LDA run on Ba2HfZrO6 (P4/mmm) finished: energy of formation = -3.93 eV per atom